Simulation summary

According to PBEsol on HSE06 geometries, a Zn monovacancy adjacent to W incorporated on the In sublattice (VZn–WIn) in InGaZnO4 (indium gallium zinc oxide) in #10 (ordered rows of Ga and Zn, +2 charge state, total spin 1/2, at the In site 6-fold coordinated by O (average 2.19 Å), near-C1 symmetry) (remark: not fully relaxed) has a sum of Ga atomic spin populations of -0.01 electrons, a sum of In atomic spin populations of 0.00 electrons, a sum of O atomic spin populations of 0.97 electrons, a sum of W atomic spin populations of 0.00 electrons and a sum of Zn atomic spin populations of 0.05 electrons.